Calculated properties

When SiC [#44] is calculated with DFT-LDA, the mean distance from C to its 4 nearest neighbours is 1.821 Å.
We ran GGA-PBE on Al₆GaBAs₈ [#156] and found that its volume is 22.4 Å³/atom.